Calculated properties

Rh3Pt4Cu2 (C2/m, monoclinic)
functional: r²SCAN
N(EF) with SOC: 1.13 per eV per atom
atomization energy per atom with SOC: 4.97 eV atom⁻¹

YRhIr2B (P4/mmm, tetragonal)
functional: r²SCAN
N(EF) with SOC: 0.59 per eV per atom
atomization energy per atom with SOC: 6.39 eV atom⁻¹

HfTiMoRh (P4mm)
functional: r²SCAN
N(EF) with SOC: 0.78 per eV per atom

AuIr2Te4 (Fd-3m, cubic)
functional: r2SCAN+rVV10
N(EF) with SOC: 0.34 per eV per atom